Computed values

r2SCAN meta-GGA gives rhombohedral Au2 Hf1 Ni3 (space group R3m, #160) a bulk modulus of 198 GPa.
r2SCAN meta-GGA gives monoclinic As1 Cs1 S2 (space group P2₁/c, #14) a calculated band gap of 2.18 eV.
r2SCAN meta-GGA gives orthorhombic Ge1 Os1 Ta1 (space group Ima2, #46) a formation energy of -0.24 eV per atom.
GGA-PBE predicts that monoclinic K3 Li1 O6 Pt2 (space group C2/m, #12) has a density of 6.45 g/cm³ and a cohesive energy of 3.97 eV/atom.